r²SCAN gives tetragonal MgHgC4N4S4 (I-4, tetragonal) an electron effective mass of 2.03 m_e.
GGA-PBEsol gives tetragonal Sr2PbO4 (I4/mmm, tetragonal) an electron effective mass of 0.40 m_e.
GGA-PBEsol predicts that trigonal SrPtTeO6 (P312, trigonal) (remark: doubtful) has an electron effective mass of 2.25 m_e.
optPBE-vdW gives rhombohedral LuH2I (R-3m, rhombohedral) an electron effective mass of 1.80 m_e.
r2SCAN+rVV10 predicts that monoclinic HgAl2Se2Te2 (C2, monoclinic) (remark: doubtful) has an electron effective mass of 0.21 m_e.
LDA predicts that tetragonal Ca2Au2SeTeF2 (P4mm, tetragonal) has an electron effective mass of 0.16 m_e.
GGA-PBEsol gives orthorhombic Ti4Pt4Ge3Si (Amm2, orthorhombic) (remark: doubtful) an electron effective mass of 0.56 m_e.
LDA gives half-Heusler TiCoAs an electron effective mass of 0.98 m_e.
r2SCAN+rVV10 gives ZnGeTe2 (P3m1) (remark: doubtful) an electron effective mass of 0.23 m_e.
r²SCAN gives tetragonal Li2MgCdSb2 (P-4m2, tetragonal) (remark: doubtful) an electron effective mass of 0.19 m_e.
r2SCAN+D3(BJ)-ATM predicts that tetragonal Zn4S2SeTe (P-4m2, tetragonal) has an electron effective mass of 0.17 m_e.
GGA-PBEsol gives monoclinic SrSiNb2O8 (C2/m, monoclinic) an electron effective mass of 1.80 m_e.
r²SCAN gives trigonal Hf2CN4 (P-3m1, trigonal) an electron effective mass of 0.91 m_e.
MGGAC gives TlPbTeI (R3m) an electron effective mass of 0.54 m_e.
GGA-PBEsol predicts that rhombohedral Ba2AuO2Cl (R-3m, rhombohedral) has an electron effective mass of 0.66 m_e.
mBEEF gives RbAlC2O6 (R-3) an electron effective mass of 1.35 m_e.